First-principles data

compound; system; method; remark; result
α-cristobalite SiO2(101) with 2.4 OSiMe3 and 2.4 OH per nm²; "Si atom (in a molecule with no bond to the surface; bonded to 3 O and C) of intact adsorbed Si(nPr)(OMe)3, coverage 0.61 per nm²"; r2SCAN ΔSCF on r2SCAN+rVV10 geometries; "its lab check passed, but had no case like this; one of several forms of this termination"; "EB(Si 2p3/2) (adsorbate-free surface E_vac = 0, calibrated to one experimental line) 106.84 eV; EB(Si 2p3/2) − EB(substrate Si 2p3/2) -1.00 eV; initial-state Si 2p3/2 chemical shift referenced to the substrate signal -0.88 eV; final-state (screening) contribution to the Si 2p3/2 binding energy shift from the substrate line -0.12 eV"
pristine (0001) facet of Co; ordered monolayer of the thiol C12H26S (R-SH → RS* + ½ H2, R = dodecyl); rev-vdW-DF2; this kind of calculation missed its lab check; grafting density σ with minimum energy per molecule (σ = 3.81, 4.76 or 5.44) 5.44 molecules/nm²
elementary step OH* → H* + O* on the (110) surface of RhAl terminated by both Al and Rh, pre-covered with 8.9 O per nm²; 1.01 nm² of surface per periodic cell; rev-vdW-DF2; "this method missed its lab check on clean surfaces' barriers; the barrier may be too high, as the path starts above the reactants' lowest state; the surface itself rearranges; the layer rearranges into a higher form than its reference, and a lower one may exist; may include a further rebuilding of the surface"; transition-state energy relative to that on the clean surface, both referenced to the gas phase 0.45 eV
the gas-phase dissociative ionization e⁻ + PtF5 → PtF4 + F⁺ + 2 e⁻; -; CCSD(T)//ωB97X-D3(BJ); not checked against measurements; minimum energy thermochemically required for the reaction at 0 K 18.64 eV
an N vacancy with added S near the interface of SiO2 on the polar faces of GaN; 1.3 Å into the GaN from interface 1, the Ga face, (0001), of GaN against SiO2; HISS; "one site in one model; the defect moves or rebonds away from this site; not checked against measurements"; energy required to remove the S atom to a free neutral atom at fixed defect charge +1 5.44 eV
gaseous GeCl3(OiPr); name: trichloro(isopropoxy)germane; binary-encounter-Bethe (BEB) theory on G0W0 levels//ωB97X-D3(BJ); this method missed its lab check; σ_max (total electron-impact ionization) 22.8 Å²
Sc-doped Pt(111) (one substitutional dopant, site 4.6 Å below the surface); -; rev-vdW-DF2; -; "vertical offset of Sc above the highest atoms of the clean substrate -4.54 angstrom; Sc displacement from the ideal lattice site 0.04 angstrom; r(Sc–nearest Pt) 2.76 angstrom; QTAIM charge of Sc 1.57 e; Δr_max (host atoms) 0.06 angstrom"
a-InGaZnO (In:Ga:Zn = 2:1:1); "O atom (bonded to 4 In; 2.73 Å from the defect) at an O vacancy holding two H (charge 0; as two H on metals; the missing O was bonded to 3 In; nearest metals In at 1.9 Å, In at 2.1 Å, In at 2.3 Å, In at 3.1 Å and Ga at 3.4 Å)"; HSE06 on r2SCAN geometries; "such values missed their lab check; a learned potential made the glass; the sign means little, as η is near 1"; oxygen-17 quadrupolar coupling C_Q 3.35 MHz
gaseous TaPhF4; name: tetrafluoro(phenyl)tantalum; binary-encounter-Bethe (BEB) theory on G0W0 levels//ωB97X-D3(BJ); not checked against measurements; "σ_max (total electron-impact ionization) 21.6 Å²; position of the maximum in the electron ionisation cross-section 88 eV"
the aqueous cleavage of the Si-Si bond of Si(OH)2-Si on an edge of a ten-atom cage cut from silicon and capped with H, as on a (100) face (a cluster model of silicon) by OH⁻ with N(CH3)4⁺; 3 further explicit waters, etchant at 1 mol/L, its parts already together, associative path; LC-ωPBE-D3(BJ)/SMD//B3LYP-D4; this method missed its lab check; "ΔG of the reactant complex vs. separated reactants (25 °C) -18.8 kJ/mol; Gibbs energy of activation Δ‡G for TS1 measured from the isolated reactants (formation of the Si-O bond, 25 °C) 38.8 kJ/mol; ΔG(INT1, adduct) at 25 °C relative to separated reactants 7.7 kJ/mol; relative Gibbs energy ΔG of INT2 (bond cleaved, incoming group bound to the central atom, 25 °C, separated reactants as zero) -21.0 kJ/mol; G_rel of the 3rd TS (H transfer, T = 25 °C, zero at separated reactants) -16.6 kJ/mol; Gibbs free energy of the product complex relative to the separated reactants at 25 °C -89.8 kJ/mol"
bare GaAs (110) substrate; Al atom (bonded to O and 2 C, and to As of the surface) of intact adsorbed AlMe2(OiPr), surface concentration Γ = 0.74 nm⁻²; r2SCAN ΔSCF on r2SCAN+rVV10 geometries; not checked against measurements; "Al 2p3/2 core-level shift relative to Al bonded to O and 2 C in gas-phase AlMe2(OiPr) -1.35 eV; initial-state part of the Al 2p3/2 shift (relative to Al bonded to O and 2 C in gaseous AlMe2(OiPr)) 0.74 eV; ΔEFS, final-state contribution to the Al 2p3/2 BE shift relative to Al bonded to O and 2 C in gaseous DMAI -2.09 eV"
gaseous AlCl2(NSi2H6); name: dichloro(disilylamido)aluminium; G0W0@ωB97X-D3(BJ)//ωB97X-D3(BJ); not checked against measurements; "binding energy of occupied level 14 counted down from the HOMO, degenerate levels counted once 25.2 eV; binding energy of occupied level 15 counted down from the HOMO, degenerate levels counted once 25.4 eV; binding energy of occupied level 16 counted down from the HOMO, degenerate levels counted once 26.0 eV"
V_O + H near the interface of amorphous Al2O3 on beta-Ga2O3(-201); 3.1 Å from interface 1 on the amorphous Al2O3 side; hybrid DFT (HSE06); "one site in one model; shallow levels aren't counted; the passivant doesn't stay bonded at the defect; includes a wider rearrangement of the stack; its depth differs with its charge"; "stable charge state q for EF at valence-band maximum of β-Ga2O3 3 e; equilibrium charge state for EF at EC of β-Ga2O3 1 e"
the reaction Rh(acac)(cod)* → Rh(CH3C(O)CHC(CH2)O)(cod)* + H* on Rh(211) precovered with 7.3 CO per nm²; 1.78 nm² cell, acac: acetylacetonate, cod: 1,5-cyclooctadiene; harmonic transition-state theory on r2SCAN+rVV10//rev-vdW-DF2; "the same calculation in rev-vdW-DF2 missed its lab check on clean surfaces' barriers; the barrier may be too high, as the path starts above the reactants' lowest state; the slab's lower magnetic state isn't used; may be too fast, as any rise to the separated fragments isn't counted"; "log₁₀ of the forward rate constant kf (s⁻¹) at 200 °C 7.1; log₁₀ of the forward rate constant kf (s⁻¹) at 300 °C 8.0; log₁₀ of the forward rate constant kf (s⁻¹) at 400 °C 8.6; log10(reaction probability per collision from the gas) at 300 °C, site blocking by the layer ignored 0.0"
Ti-doped Pbcn HfO2 (6.25 cat.% Ti); film constrained in plane to the (001) net of the polar phase, biaxially strained by +1%, own lowest-energy orientation, alloy modeled by one Hf30Ti2O64 SQS; HSE06 on r2SCAN+rVV10 geometries; not checked against measurements; total energy difference with respect to the Pca2_1 ferroelectric film 15.3 meV per formula unit
amorphous HfO2 with 6.7 F atoms/nm²; Zn atom (bonded to 2 C, and to Hf of the surface) of intact adsorbed ZnEt2, surface concentration Γ = 0.84 nm⁻²; HSE06 ΔSCF on r2SCAN+rVV10 geometries; "not checked against measurements; one small patch, and a learned potential made the glass; the surface is metastable, as it has a lower form; a bond of the surface opens"; Zn 2p3/2 binding energy shift with respect to the Zn atom bonded to 2 C in ZnEt2 vapour -0.69 eV